DFT results

Within r2SCAN + one-dimensional multiphonon theory with HSE06 coupling, substitutional Zr on the Si site in β-trisilicon tetranitride (μ_tot(q = -1) = 1 μB, μ_tot(q = -2) = 0 μB) (remark: such values missed their lab check badly, and real capture can be far faster) is found to have a direct multiphonon electron capture cross-section at 300 K, charge state -1 of 3.6e-18 cm². Within DD-r2SCAN + one-dimensional multiphonon theory with HSE06 coupling, substitutional Rh on the Ga site in indium gallium zinc oxide (InGaZnO4) in P2/m (cation-ordered structure, total magnetic moment 0 μB for q = +2 and 1 μB for q = +1) (remark: a lower electronic state was found; from an extrapolated curve; other routes probably dominate; depends on where the coupling is taken; such values missed their lab check badly, and real capture can be far faster) is found to have a direct multiphonon electron capture cross-section at 300 K, charge state +2 of 1.6e-22 cm². Substitutional Mo on the Hf site in monoclinic hafnium dioxide (μ_tot(q = 0) = 2 μB, μ_tot(q = -1) = 3 μB) was studied in HSE06 + one-dimensional multiphonon theory (remark: from an extrapolated curve; such values missed their lab check badly, and real capture can be far faster), where its direct multiphonon electron capture cross-section at 300 K, charge state 0 equals 7.3e-16 cm², its direct multiphonon electron capture cross-section at 150 K, charge state 0 equals 9.6e-16 cm², its direct multiphonon electron capture cross-section at 450 K, charge state 0 equals 6.1e-16 cm², its C_n (300 K, direct multiphonon capture, defect charge q = 0 before capture) equals 6.8e-09 cm³/s and its thermal activation energy of σ_n near 300 K, electron capture at q = 0 equals -0.01 eV. Within HSE06 + one-dimensional multiphonon theory, substitutional Rh on the Si site in zincblende Si0.5Ge0.5 (ordered alloy, total magnetic moment 1 μB for q = 0 and 0 μB for q = -1) (remark: the same atoms are lower as another defect; from an extrapolated curve; depends on where the coupling is taken; such values missed their lab check badly, and real capture can be far faster) is found to have a direct multiphonon electron capture cross-section at 300 K, charge state 0 of 1.6e-15 cm², a direct multiphonon electron capture cross-section at 150 K, charge state 0 of 1.1e-15 cm², a direct multiphonon electron capture cross-section at 450 K, charge state 0 of 1.6e-15 cm², a C_n (300 K, direct multiphonon capture, defect charge q = 0 before capture) of 3.2e-08 cm³/s and a thermal activation energy of σ_n near 300 K, electron capture at q = 0 of 0.01 eV. C on O's site in alpha-quartz SiO2 in P3221 (net spin 1 μB at charge +1 and 2 μB at charge 0, in a metastable form at charge 0) was studied in r2SCAN + one-dimensional multiphonon theory with HSE06 coupling (remark: one charge is never the lowest (negative U); one vibration describes it poorly; other routes probably dominate; such values missed their lab check badly, and real capture can be far faster), where its direct MPE hole capture cross section at 300 K (initial charge 0) equals 6.7e-23 cm². Within HISS + one-dimensional multiphonon theory with HSE06 coupling, a complex of O in an interstitial position and a Si vacancy in diamond cubic elemental silicon in Fd-3m (μ_tot(q = +1) = 1 μB, μ_tot(q = 0) = 0 μB) (remark: a lower electronic state was found; one vibration describes it poorly; such values missed their lab check badly, and real capture can be far faster) is found to have a direct MPE hole capture cross section at 300 K (initial charge 0) of 1.4e-15 cm². Interstitial Ta in 4H-SiC in P63mc (net spin 0 μB at charge +1 and 1 μB at charge 0) was studied in r2SCAN + one-dimensional multiphonon theory with HSE06 coupling (remark: a lower electronic state was found; from an extrapolated curve; other routes probably dominate; such values missed their lab check badly, and real capture can be far faster), where its direct multiphonon electron capture cross-section at 300 K, charge state +1 equals 1.2e-14 cm². Within DD-r2SCAN + one-dimensional multiphonon theory with HSE06 coupling, Ni on Al's site in wurtzite AlN in P63mc (net spin 3 μB at charge 0 and 2 μB at charge -1) (remark: from an extrapolated curve; other routes probably dominate; such values missed their lab check badly, and real capture can be far faster) is found to have a direct MPE hole capture cross section at 300 K (initial charge -1) of 1e-22 cm². Substitutional Ir on the Ga site in hexagonal gallium mononitride (μ_tot(q = +2) = 0 μB, μ_tot(q = +1) = 1 μB) was studied in HISS + one-dimensional multiphonon theory with HSE06 coupling (remark: such values missed their lab check badly, and real capture can be far faster), where its direct MPE hole capture cross section at 300 K (initial charge +1) equals 8.7e-20 cm². Within r2SCAN + one-dimensional multiphonon theory with HSE06 coupling, substitutional Rh on the Zr site in monoclinic zirconium oxide in P21/c (μ_tot(q = -2) = 1 μB, μ_tot(q = -3) = 0 μB) (remark: one charge is never the lowest (negative U); such values missed their lab check badly, and real capture can be far faster) is found to have a direct multiphonon electron capture cross-section at 300 K, charge state -2 of 1.5e-20 cm². A complex of H in an interstitial position and an O vacancy defect in zincite (zinc monoxide) (net magnetization 0 μB (q = +3), 1 μB (q = +2), metastable geometry for q = +2) was studied in r2SCAN + one-dimensional multiphonon theory with HSE06 coupling (remark: one charge is never the lowest (negative U); the pair isn't bound at some charges; from an extrapolated curve; near or past the s-wave limit, so it only shows fast capture; such values missed their lab check badly, and real capture can be far faster), where its direct multiphonon electron capture cross-section at 300 K, charge state +3 equals 5.7e-12 cm². Within DD-r2SCAN + one-dimensional multiphonon theory with HSE06 coupling, substitutional Ga in cubic diamond (carbon) (μ_tot(q = 0) = 1 μB, μ_tot(q = -1) = 0 μB) (remark: from an extrapolated curve; other routes probably dominate; such values missed their lab check badly, and real capture can be far faster) is found to have a direct MPE hole capture cross section at 300 K (initial charge -1) of 3.2e-17 cm². An In vacancy defect in bixbyite indium sesquioxide in Ia-3 (In site surrounded by 6 O atoms averaging 2.19 Å away, m_tot(q = +2) = 3 μB, m_tot(q = +1) = 2 μB) was studied in HSE06 + one-dimensional multiphonon theory (remark: the same atoms are lower as another defect; the spin is unsure; from an extrapolated curve; other routes probably dominate; such values missed their lab check badly, and real capture can be far faster), where its direct multiphonon electron capture cross-section at 300 K, charge state +2 equals 4e-17 cm², its direct multiphonon electron capture cross-section at 150 K, charge state +2 equals 1.2e-17 cm², its direct multiphonon electron capture cross-section at 450 K, charge state +2 equals 9.9e-17 cm², its C_n (300 K, direct multiphonon capture, defect charge q = +2 before capture) equals 1e-09 cm³/s and its thermal activation energy of σ_n near 300 K, electron capture at q = +2 equals 0.06 eV. C in an interstitial position in α-aluminium oxide in R-3c (net magnetization 0 μB (q = +4), 1 μB (q = +3), metastable geometry for q = +3) was studied in HISS + one-dimensional multiphonon theory with HSE06 coupling (remark: the same atoms are lower as another defect; an unsure charge correction; from an extrapolated curve; near or past the s-wave limit, so it only shows fast capture; such values missed their lab check badly, and real capture can be far faster), where its direct multiphonon electron capture cross-section at 300 K, charge state +4 equals 9e-13 cm². Fe on Ga's site in β-Ga2O3 in C2/m (on the Ga site with 6 O neighbours at a mean 2.00 Å, net spin 4 μB at charge +1 and 5 μB at charge 0) was studied in r2SCAN + one-dimensional multiphonon theory with HSE06 coupling (remark: the spin is unsure; other routes probably dominate; such values missed their lab check badly, and real capture can be far faster), where its direct multiphonon electron capture cross-section at 300 K, charge state +1 equals 2.6e-22 cm².